Simulation summary

1. RuNi$_2$Si$_6$ (P$\bar{3}$m1, trigonal): LAK density of states within about 0.2 eV of the Fermi level 0.231 states/eV per atom
2. Ca$_2$ZrSnO$_6$ (Amm2, orthorhombic): DFT (PBE) calculated band gap 2.87 eV